Computed values

Na5SrCaP3 (#119); revPBE+D3(BJ); hole effective mass (harmonic mean over directions) 0.842 m_e
B2 MnAu; WC; net magnetic moment μ 0.00 μB/atom